Compound & System & Functional & A_iso(¹³C) [MHz] & Dipolar ¹³C hyperfine coupling constant T (A∥ = a_iso + 2T) [MHz] & net unpaired spin inside the atomic Voronoi polyhedron [electrons] \\
\hline
4H-carborundum & Ti-on-Si substitution paired with a N-on-C substitution (TiSi–NC), 4H polytype, charge 0, spin 1/2, on the hexagonal site of C and the quasi-cubic site of Si, about Cs symmetry, nucleus: C with 3 Si at 1.85 Å and 1 Ti at 2.13 Å, 2.13 Å from the atom with the most spin & DD-PBE0 on HSE06 geometries & -14.7 & -0.87 & 0.015 \\